Computed values

At the LAK on r2SCAN geometries level, an O atom (bonded to 4 In at 2.18 to 2.30 Å) in amorphous phase of In-Ga-Zn-O with 5:1:3 cation stoichiometry (quenched structure 5, no defects) (remark: such values missed their lab check; a learned potential made the glass) shows a NQCC C_Q for ¹⁷O of 1.45 MHz.
At the r²SCAN level, an O atom (bonded to 3 Ga; 2.87 Å from the defect) at two interstitial H from a split H2 (charge 0; as one H on metal and a hydroxyl; the metals nearest to either H are Ga at 1.6 Å, Ga at 2.4 Å, Ga at 2.5 Å, Zn at 2.8 Å and Ga at 3.0 Å) in amorphous Ga-Zn-O with Ga:Zn = 5:1 (remark: such values missed their lab check; a learned potential made the glass) shows a NQCC C_Q for ¹⁷O of 5.13 MHz and an asymmetry parameter of the nuclear quadrupole interaction of 0.12.